titanium-doped α-Ga₂O₃ (R-3c), 3.12% Ga-site substitution, 1.3×10²¹ cm⁻³, periodic neutral dopants, r2SCAN lattice of the undoped material, dopant site symmetry 1, SOC not included by HSE06 on r²SCAN geometries (remark: not checked against measurements; another form is close in energy, and other methods may prefer it) -> calculated average majority-spin Ti d-level energy in the gap above the valence-band edge 3.36 eV, calculated onset of the majority-spin Ti d-derived gap states above the VBM 3.36 eV, calculated top of the majority-spin-channel Ti d defect band in the gap, referenced to the VBM 3.37 eV, fractional occupation of the majority-spin Ti d level within the gap 100 %, localization on Ti of the majority-spin Ti d level in the gap 86 %